{"compound": "Ca3Ba3As2P4", "space_group": "P-62m", "method": "r2SCAN", "Eg (r2SCAN, no SOC) [eV]": 0.37}
{"compound": "Ga4GeSb2Se", "space_group": "I-42m", "method": "r2SCAN", "Eg (r2SCAN, no SOC) [eV]": 0.38}
{"compound": "FrTl2NbS4", "space_group": "I-42m", "method": "r2SCAN", "Eg (r2SCAN, no SOC) [eV]": 2.74}
{"compound": "PdTeO3", "space_group": "C2/m", "method": "r2SCAN", "Eg (r2SCAN, no SOC) [eV]": 0.42}